compound & theory & remark & activation energy including any defect formation [eV] \\
\hline
diffusive transport of palladium in the bulk of copper & DFT-PBEsol & the same calculation in r2SCAN missed its lab check & 2.21 \\